Simulation summary

Formula	Space group	System	Functional	Remark	Result
Ge2Si3C3	Pm	-	HISS	-	D(E) averaged from about 0.4 eV below to about 0.4 eV above EF 0.154 states/eV per atom
Sc2CoSi2	C2/m	neutral Sc vacancy (6-fold site), 30-atom cell	GAM	-	D(E) averaged from about 0.4 eV below to about 0.4 eV above EF 0.656 states/eV per atom
monoclinic Ni3Ag7Cu2Sn4	Pm, No. 6	substitutional Co on the Cu site (next to 4 Ag, 4 Ni and 4 Sn), 1 in 4	WC	-	D(E) averaged from about 0.4 eV below to about 0.4 eV above EF 0.483 states/eV per atom; near-EF spin polarization -8.95 %; total spin magnetic moment of the cell 0.838 μB; largest local spin magnetic moment μ_spin 0.830 μB
Sr2Ir3AgGa4	P-4m2	-	HSE	-	D(E) averaged from about 0.4 eV below to about 0.4 eV above EF 0.381 states/eV per atom
trigonal Ba2Zn6Sn3	P31m, No. 157	-	optB86b-vdW	-	D(E) averaged from about 0.4 eV below to about 0.4 eV above EF 0.285 states/eV per atom
trigonal Ge3Si2C	P3m1, No. 156	-	r²SCAN	-	D(E) averaged from about 0.4 eV below to about 0.4 eV above EF 0.089 states/eV per atom
tetragonal ZnGa3Al12	P4/mmm, No. 123	-	r²SCAN+D3(BJ)	-	D(E) averaged from about 0.4 eV below to about 0.4 eV above EF 0.379 states/eV per atom
orthorhombic Ag7In2Ga2Sn	Cmmm, No. 65	-	GGA-PBEsol	-	D(E) averaged from about 0.4 eV below to about 0.4 eV above EF 0.312 states/eV per atom
WPt3CuAg	I4/mmm	-	r²SCAN	-	D(E) averaged from about 0.4 eV below to about 0.4 eV above EF 0.595 states/eV per atom; ΔH_mix relative to WPt3Cu2 (P4/mmm) and WPt3Ag2 (P4/mmm) 34.78 meV per atom
hexagonal Mg2Al3B10	P6/mmm, No. 191	substitutional Ag on the Mg site, 25% Ag	PBEsol+D3(BJ)	-	D(E) averaged from about 0.4 eV below to about 0.4 eV above EF 0.120 states/eV per atom
tetragonal Sr2MgIr4Ge3	P-4m2, No. 115	neutral vacancy on the Ir sublattice (site 1 of 3), 30-atom cell	GGA-PBEsol	-	D(E) averaged from about 0.4 eV below to about 0.4 eV above EF 0.439 states/eV per atom
trigonal Co2AlSi2	P-3m1, No. 164	substitutional Ir on the Al site, 1 in 6	GGA-PBEsol	-	D(E) averaged from about 0.4 eV below to about 0.4 eV above EF 0.476 states/eV per atom
orthorhombic GeSiCSn	Pmc21, No. 26	substitutional P on the Si site, 1 in 8	HSE	-	D(E) averaged from about 0.4 eV below to about 0.4 eV above EF 0.109 states/eV per atom
Nb4O5	P42/nmc	La substituting for Nb, 1 in 16	r²SCAN+SOC	-	D(E) averaged from about 0.4 eV below to about 0.4 eV above EF 0.287 states/eV per atom
NbIr	Pmma	Zn substituting for Ir (site 1 of 2), 1 in 12	GGA-PBEsol	doubtful: the average over energy may be far from the value at the Fermi level itself, and can even change the other way	D(E) averaged from about 0.4 eV below to about 0.4 eV above EF 0.818 states/eV per atom
MoAl5	P6322	In substituting for Mo, 1 in 8	SG4	-	D(E) averaged from about 0.4 eV below to about 0.4 eV above EF 0.293 states/eV per atom